Computed values

Zn7S5SeTe (#160), neutral Zn vacancy (site 2 of 7), simulation box of 42 atoms
functional: DFT (r2SCAN)
average outward displacement of the defect's nearest neighbors: -0.069 angstrom
maximum host-atom displacement: 0.343 angstrom

intermetallic Ti3Co5Al2 (101) (#123), 11.4 Å slab
functional: BEEF-vdW
work function Φ: 4.04 eV